{"compound": "tetragonal BaCaZr2O6", "space_group": "P4/mmm", "system": "at 10 GPa", "method": "DFT-PBEsol", "volume [Å³/atom]": 13.5}
{"compound": "orthorhombic TlGaPAs", "space_group": "Pmm2", "method": "PET-OMat-S (machine-learned potential)", "volume [Å³/atom]": 26.1}